Task: estimate the r2SCAN result for the (1 1 0) facet of cubic TiMo3 intermetallic (space group Fm-3m, cubic) (6.6 Å thick film).
Answer: work function φ 4.6 eV